The etch step (*C)3CF + F(g) → (*C)2CF2 + *C• (F• breaking the C-C back bond) on fluorine-terminated diamond(111), one F atom per top C (surface unit cell of 0.88 nm²) was studied in rev-vdW-DF2//r2SCAN+rVV10 (remark: not checked against measurements; its electronic state is in doubt), where its reaction energy from the separated reactants to the product equals 4.42 eV.

Within r2SCAN, boundary diffusion of interstitial B along the [001]-axis Σ5 (310) symmetric tilt grain boundary in CsCl-type RuAl (remark: not checked against measurements) is found to have a segregation energy referenced to the identical defect in bulk RuAl (negative values favor segregation) of -1.35 eV.

Within r2SCAN-D4//ωB97X-D3(BJ), the gas-phase silylation Ru(Me-amd)2(CO)2 + SiH2Cl2 → Ru(Me-amd)(SiHCl2)(CO)2 + HMe-amd (HMe-amd: N,N'-dimethylacetamidine, Me-amd: N,N'-dimethylacetamidinate) (remark: not checked against measurements; part of the path wasn't followed, so the barrier may be higher) is found to have a ΔH‡(298 K) relative to separated reactants on the singlet surface of 41.0 kJ mol⁻¹.

Within r2SCAN+rVV10, a gain peak (mostly the O-H stretch of OH bonded to Hf; the lower in wavenumber of 2 such) in the infrared difference spectrum (after less before, reacting groups only, field normal to the surface, 20 cm-1 line width) of the step O-HfCl(OH)2* + H2O → O-Hf(OH)3* + HCl (earlier: HfCl4 binds at O-H and loses Cl as HCl, then H2O replaces the grafted group's Cl with OH, releasing HCl (twice)) on low-cristobalite SiO₂(101) (single-silanol coverage: 4.9 nm⁻²) (1.6 nm² supercell) (remark: not checked against measurements; the product may have lower forms) is found to have a gain in integrated IR intensity per cell, taken as that of one line of matching height of 2.5 km/mol.

Within PBEsol, diplatinum silicide (Pt₂Si) (I4/mmm, No. 139) (under [001] uniaxial tensile stress) (remark: past the first instability in r2SCAN) is found to have a σ_true (tension, ε = 32.5%) of 33.3 GPa, a σ_true (tension, ε = 35%) of 33.8 GPa, a σ_true (tension, ε = 37.5%) of 34.2 GPa, a σ_true (tension, ε = 40%) of 34.4 GPa, a σ_true (tension, ε = 42.5%) of 34.4 GPa and a σ_true (tension, ε = 45%) of 34.3 GPa.

An O atom (bonded to 2 In and 1 Ga; to 3 In and 1 Ga without the defect; 3.18 Å from the defect) at interstitial H (charge -1; as a hydroxyl; nearest metals In at 2.6 Å, In at 2.7 Å, In at 2.7 Å, In at 2.8 Å and In at 2.9 Å) in amorphous phase of In-Ga-Zn-O with 2:3:1 cation stoichiometry was studied in r2SCAN (remark: not checked against measurements; a learned potential made the glass; it may ionize in a larger cell; metals trap two of the electrons, and in HSE06 such forms are almost never as stable as charge +1; includes a lasting rearrangement of the glass; without the cell's charged background, about 0.2 eV higher per unit of positive charge; with the core hole its sign may differ), where its initial-state oxygen 1s core-electron binding energy minus its mean value in the film without defects equals -0.48 eV and its initial-state O 1s core-level shift (CLS) from the same atom's binding energy in the pristine structure equals -0.60 eV.

Within rev-vdW-DF2, an ordered monolayer of the amine C4H11N (R-NH2 → RNH2*, R = butyl) on (001) face of bare monoclinic ZrO₂ (1-molecule cell, 3.73 molecules/nm²) (remark: this kind of calculation missed its lab check; such tilts were far too large) is found to have a chain tilt angle from the surface normal of 62 deg.

Within r2SCAN, an In atom (bonded to 4 O; 3.57 Å from the defect) at an O vacancy holding one H (charge +1; as H on metal; the missing O was bonded to 1 In, 1 Ga and 1 Zn; nearest metals Ga at 1.9 Å, Zn at 2.2 Å, Zn at 2.7 Å, In at 3.0 Å and Ga at 3.7 Å) in amorphous In-Ga-Zn oxide (In:Ga:Zn = 2:1:2) (remark: not checked against measurements; a learned potential made the glass; without the cell's charged background, about 0.2 eV higher per unit of positive charge; with the core hole its sign may differ) is found to have an initial-state indium 1s core-electron binding energy minus its mean value in the film without defects of 0.21 eV and an initial-state In 1s core-level shift (CLS) from the same atom's binding energy in the pristine structure of 0.07 eV.

A C atom (in a molecule with no bond to the surface; bonded to H, 2 C and Ru; one of 10 alike) of intact adsorbed RuCp2 on amorphous InGaZnO₄ bearing 6.9 OH groups per square nanometer (surface coverage 0.86 nm⁻²) was studied in r2SCAN ΔSCF on r2SCAN+rVV10 geometries (remark: not checked against measurements; one small patch, and a learned potential made the glass; the surface is metastable, as it has a lower form), where its core-level C 1s binding-energy shift (relative to C bonded to H, 2 C and Ru in gaseous RuCp2) equals -0.49 eV, its initial-state part of the C 1s shift (relative to C bonded to H, 2 C and Ru in gaseous RuCp2) equals 0.32 eV and its final-state (screening) part of the C 1s shift (relative to C bonded to H, 2 C and Ru in gaseous RuCp2) equals -0.81 eV.

the reaction Hf(N(CH3)2)4* + H* → Hf(N(CH3)2)3* + HN(CH3)2* on Si-terminated HfSi(210) (axes b < c < a) was studied in r2SCAN+rVV10//rev-vdW-DF2 (remark: the same calculation in rev-vdW-DF2 missed its lab check; the saddle is only one stage's, and another may be higher; DFT didn't follow the whole path), where its barrier height from the separately adsorbed reactants equals 1.09 eV.

Within PBEsol on HSE06 geometries, the model's 4 O atoms bonded to two Hf and one In in the amorphous HfO2 in a stack of a-HfO₂/a-In₃GaZn₂O₈ stack (remark: atoms' shifts narrowly missed their lab check; one small model of the interface) is found to have a mean initial-state O 1s core-level shift (CLS), referenced to the average BE inside the a-HfO₂ of -0.12 eV, an initial-state O 1s XPS shift (minimum, referenced to the average peak position inside the amorphous HfO₂ film) of -0.29 eV and a maximum initial-state O 1s core-level shift relative to the mean line inside the amorphous HfO₂ of 0.04 eV.

Re in solid solution in cobalt disilicide (CoSi₂) (Fm3̄m, No. 225) (chemical potentials bounded by the elemental phases or spontaneous vacancy formation, competing compounds not considered) was studied in r2SCAN (remark: not checked against measurements), where its equilibrium E_a for interstitial diffusion from the ground-state site, Co-rich equals 3.40 eV and its equilibrium E_a for interstitial diffusion from the ground-state site, Si-rich equals 2.99 eV.

the gas-phase ion-pair formation e⁻ + ScCl3(py) → ScCl2(py)⁺ + Cl⁻ + e⁻ (py: pyridine) was studied in ωB97M-V//ωB97X-D3(BJ) (remark: not checked against measurements), where its thermodynamic threshold energy at 0 K equals 7.42 eV.

Within r2SCAN, C_N in hexagonal boron nitride (net magnetization 1 μB (q = 0), 0 μB (q = -1)) (remark: such energies were too low in their lab check) is found to have a vertical optical emission energy, conduction band to defect, charge 0 before capture of 2.47 eV, a vertical absorption energy for exciting an electron from the defect at charge -1 to the conduction band of 3.25 eV, a vertical emission energy for radiative hole capture at charge state -1 of 1.54 eV and a vertical optical transition energy for hole ionization at q = 0 of 2.31 eV.

a polar o-phase (Pca21) Hf₀.₅Zr₀.₅O₂ (111) layer between two grounded Pt (111) contacts (6 cation planes thick, ordered alloy, fcc Pt strained to fit the film, abrupt single-domain model, polarization counted from cubic fluorite, with La in place of all the outermost cations and 1/2 O removed for each outermost cation at its top interface, polarized toward the top interface) was studied in PBEsol on r2SCAN+rVV10 geometries (remark: the same calculation in HSE06 missed its lab check; an electrode reconstructed), where its φ_Bn at the interface where P points from the electrode into the film equals 2.14 eV, its electron SBH at the interface on the head side of the polarization vector equals 2.66 eV, its p-type SBH (polarization away from the interface) equals 1.84 eV and its hole injection barrier at the electrode to which the polarization points equals 1.32 eV.

Within ωB97M-V/SMD//B3LYP-D4, intermediate 2 of Si(NH₂)(OH)₂-N(SiH₃)₂ + H2O (Si–N scission, NH₃-assisted, aqueous, silicon nitride cluster model) (3 further explicit waters, etchant at 1 mol/L, associative path; at this point: adduct) is found to have a Si–N(leaving group) Wiberg bond index of 0.66, a partial charge on the central Si from IAO population analysis of 1.80 e and a leaving N atom charge (IAO) of -1.34 e.